trigonal Mo2S2SeTe (P3m1, trigonal), (0001) biaxial strain, ε∥ = -3%, ε⊥ = 0 by GW (G0W0@PBE) → computed band gap 1.06 eV
monoclinic Mo5Ag3Ni2 (Cm, monoclinic), pressure: 10 GPa by HSE06 → computed band gap 0.00 eV
hexagonal SnTe (P6_3/mmc, hexagonal) by r2SCAN+rVV10 → computed band gap 0.00 eV [observed: SnTe (rock salt): band gap 0.18 eV (300 K, direct)]
C6H2Br2N2O (P212121) by HSE06+D3 → computed band gap 2.92 eV